At the MACE-MPA-0 (machine-learned potential) level, Eu3SnSeTe3 (R3m) shows a softest optical mode frequency at q = 0 (negative if unstable) of 35.36 1/cm.